DFT results

Ga<sub>4</sub>BiSb<sub>3</sub> in P-43m was studied in r²SCAN+rVV10, where its calculated E<sub>gap</sub> equals 0.00 eV. Within r²SCAN, Li<sub>2</sub>VF<sub>6</sub> in P4<sub>2</sub>/mnm is found to have a phonon MFP at 50% of cumulative κ<sub>L</sub> at room temperature from the Boltzmann transport equation with r2SCAN of 5.6 nm and a proportion of heat-carrying phonon scattering due to four-phonon interactions in an r2SCAN BTE calculation at room temperature of 13.2 %. TiVGaC in P6<sub>3</sub>mc was studied in r²SCAN, where its magnetization M equals 0.00 Bohr magnetons per atom. CuInSeS in I212121 (gap: HSE06, wavelength: 1310, thickness: 500) was studied in r²SCAN with independent particles and HSE06's gap, at long wavelengths, where its static refractive index in the independent-particle approximation equals 2.82 and its Δn(ω→0) in the IPA equals 0.047. Within r²SCAN, Bi3Al5O12 in Ia-3d is found to have a largest eigenvalue of κ<sub>lat</sub> (r2SCAN, phonon BTE, T = 300 K) of 2.19 W m⁻¹ K⁻¹. holmium monosulfide in Fm-3m was studied in PBEsol, where its ω<sub>ln</sub> equals 12.6 meV, its London penetration depth λ<sub>L</sub> in the clean limit equals 35 nm, its coherence length ξ of the defect-free superconductor equals 372 nm, its superconducting gap anisotropy on the Fermi surface equals 58 % and its electron–phonon coupling constant times mean square phonon energy equals 195 meV². Within r²SCAN+rVV10, germanium diselenide in R-3m (remark: without scattering by electrons) is found to have an isotropic average of the lattice thermal conductivity tensor at room temperature without isotopic disorder (phonon Boltzmann equation, r2SCAN meta-GGA) of 5.53 W m⁻¹ K⁻¹. MgHgSe2 in Pmn21 was studied in derived from AMSET without the carriers' screening of phonons (r²SCAN's bands fitted to HSE06's, with spin-orbit coupling), and from the phonons' Boltzmann equation (r²SCAN+rVV10), where its maximum p-type thermoelectric figure of merit at room temperature (calculated κ<sub>L</sub>) equals 0.169.